Computed values

Task: estimate the HSEsol, of the electrons alone, at long wavelengths result for ZnAlPSe (R3m).
Answer: optical anisotropy Δn 0.029 and optical index n 2.592

Task: estimate the r2SCANh, of the electrons alone, at long wavelengths result for LaLuO3 (Pnma).
Answer: optical anisotropy Δn 0.051 and optical index n 2.035

Q: What does HSEsol, of the electrons alone, at long wavelengths give for K$_{2}$CuNbSe$_{4}$ (#70)?
A: The optical anisotropy Δn is 0.341 and the optical index n is 2.180.

Task: estimate the HSE06, on the structure from r2SCAN+U, of the electrons alone, at long wavelengths result for ZnMnFe$_{4}$O$_{8}$ (#216).
Answer: optical anisotropy Δn 0.000 and optical index n 2.245

Task: estimate the r2SCANh, of the electrons alone, at long wavelengths result for Sr$_{2}$Ga$_{2}$O$_{5}$ (#61).
Answer: optical anisotropy Δn 0.010 and optical index n 1.797

Task: estimate the r2SCAN, of the electrons alone, at long wavelengths result for SrHfGeO$_{5}$ (#15).
Answer: optical anisotropy Δn 0.067 and optical index n 1.874

Task: estimate the HSE06, of the electrons alone, at long wavelengths result for Cu$_{2}$Ta$_{4}$O$_{11}$ (#15).
Answer: optical anisotropy Δn 0.084 and optical index n 2.242

Experimentally, CuGaS2 (I-42d) has a size of the birefringence of 0.0057 (ne < no) and a refractive index of 2.67 (chalcopyrite).
Task: estimate the B3LYP, of the electrons alone, at long wavelengths result for chalcopyrite copper gallium sulfide.
Answer: optical anisotropy Δn 0.002 and optical index n 2.538

Q: What does r2SCAN+U, of the electrons alone, at long wavelengths give for Cu$_{4}$Mo$_{5}$O$_{17}$ (#2)?
A: The optical anisotropy Δn is 0.224 and the optical index n is 2.582.

Task: estimate the r2SCAN, of the electrons alone, at long wavelengths result for Sr$_{3}$Mg$_{2}$O$_{5}$ (#71).
Answer: optical anisotropy Δn 0.119 and optical index n 1.907

Task: estimate the HSEsol, of the electrons alone, at long wavelengths result for Zn$_{2}$Si$_{2}$AsP$_{3}$ (#5).
Answer: optical anisotropy Δn 0.012 and optical index n 3.053

Task: estimate the r2SCAN, of the electrons alone, at long wavelengths result for NaErTi$_{2}$O$_{6}$ (#26).
Answer: optical anisotropy Δn 0.046 and optical index n 2.300